DFT results

crystal  symmetry  functional  result
Y3Al  Pm-3m  r2SCAN  calculated band gap 0.00 eV
K2Mn4S5  C2/m  r2SCAN  largest atomic moment 4.24 μB; magnetisation 0.86 T
Na2AuTl  P63/mmc  r2SCAN  magnetic moment 0.00 μB per atom
Rb2LiAlF6  Fm-3m  DD-r2SCANH with spin-orbit coupling  calculated band gap 13.76 eV